Compound	Case	Functional	Remark	Quadrupole coupling C_Q of ¹¹⁵In [MHz]	Field-gradient asymmetry η
InGaZnO<sub>4</sub> (amorphous)	In atom (bonded to 5 O; to 4 O without the defect; 3.68 Å from the defect) at interstitial H (charge -1; as a hydroxyl; nearest metals Ga at 2.4 Å, In at 2.6 Å, Ga at 2.7 Å, Zn at 2.8 Å and In at 3.3 Å)	r2SCAN	such values missed their lab check, which had only other elements; a learned potential made the glass; it may ionize in a larger cell; metals trap two of the electrons, and in HSE06 such forms are almost never as stable as charge +1	-196	0.70